1. amorphous SiO2/HfO2 with an oxide layer of 75% Al and 25% U: r2SCAN (remark: a learned potential made the glass) threshold voltage shift ΔV<sub>th</sub> 0.142 V, change in thickness on adding the layer 2.49 Å, excess energy per cation over the crystalline oxide 0.405 eV
2. V<sub>3</sub>C<sub>2</sub> (vanadium carbide) in Cmcm: r2SCAN atomic volume 9.7 Å^3/atom
3. P-6m2 ZrTe(10-10) on Fm-3m TaN(100): r2SCAN+rVV10 work of separation W<sub>sep</sub> 0.885 J/m2, minimum distance across the interface d<sub>min</sub> 2.96 Å, junction contact potential 1.57 eV
4. monoclinic BiSe<sub>2</sub> (100) with a cubic C (110) overlayer: r2SCAN+rVV10 minimum distance across the interface d<sub>min</sub> 2.02 Å